Simulation summary

formula  space group  case  theory  remark  result
strontium telluride SrTe$_{3}$  P-42$_{1}$m, tetragonal  (100) facet, 3.9 Å thick layer  PET-OMat-S (machine-learned potential)  -  surface energy 0.25 J m⁻²
TiAl$_{7}$ intermetallic  C2/m, monoclinic  -  HSE06 hybrid DFT  -  average DOS within approximately ±0.4 eV of the Fermi level 0.403 states/eV per atom
K₂RbH₂F  I4/mmm, #139  (110)-oriented surface, 11.2 Å thick film  HSE06 hybrid DFT  -  VBM depth below vacuum 4.29 eV
KMnF2Cl2  C2/m  -  r2SCAN+rVV10  not the ground state  highest spin magnetic moment among all atomic sites 3.353 Bohr magnetons
rubidium oxide RbO$_{8}$  C2/m, monoclinic  (100) facet, 10.5 Å thick layer  DFT (PBEsol)  -  avg. NN distance r$_{NN}$ 1.413 Å; film thickness (nucleus to nucleus) 10.23 Å; shortest nearest-neighbor distance 1.221 Å
AuCu$_{2}$In$_{4}$ intermetallic  C2/m, monoclinic  -  DFT-LDA  -  wavenumber of the lowest-lying optical phonon at the Brillouin zone centre (negative if imaginary) 69.84 cm⁻¹
gold indium antimonide Au$_{3}$In$_{5}$Sb  Imm2, orthorhombic  (010) facet, 13.9 Å thick layer  BEEF-vdW  -  average DOS within approximately ±0.2 eV of the Fermi level 0.438 states/eV per atom
D019 MoCo3  P63/mmc  Sb substituting for Mo, 1 in 6  DFT (PBEsol)  -  substitutional energy 0.79 eV
MgHfPtPd intermetallic  F-43m, cubic  -  PET-OMat-S (machine-learned potential)  -  shear modulus (VRH average) 38.46 GPa; Young's modulus (Voigt–Reuss–Hill average) 105.8 GPa; C$_{11}$ 171.9 GPa; C$_{12}$ 126.8 GPa; C$_{44}$ 55.03 GPa; ν$_{VRH}$ 0.376
beryllium magnesium sulfide BeMg$_{3}$S$_{4}$  I-42m, tetragonal  -  HSE06 hybrid DFT  -  volume 20.3 A^3/atom
ordered Hf$_{0.5}$Ti$_{0.5}$NiSi  Cm, monoclinic  -  SevenNet-l3i5 (machine-learned potential)  -  volume 15.2 A^3/atom
Sc$_{3}$Ir$_{3}$Ge$_{2}$Si  P31m, trigonal  neutral antisite scandium on the iridium sublattice, supercell of 27 atoms  TPSS  -  average DOS within approximately ±0.4 eV of the Fermi level 0.324 states/eV per atom
CdSn2S3  Imm2  -  r2SCAN+rVV10  without LO-TO splitting  highest Γ-point phonon frequency 271 cm⁻¹
L12 TaCo$_{3}$  -  substitutional tungsten on the tantalum site, 25% W-doped  WC  -  average DOS within approximately ±0.4 eV of the Fermi level 0.973 states/eV per atom
nickel silicide Ni$_{5}$Si$_{2}$  Cccm, orthorhombic  (110) facet, 10.0 Å thick layer  BLYP  -  theoretical bandgap 0.00 eV
Mg$_{3}$ZrPt$_{2}$ intermetallic  Pmc2$_{1}$, orthorhombic  -  TM  -  average DOS within approximately ±0.4 eV of the Fermi level 0.515 states/eV per atom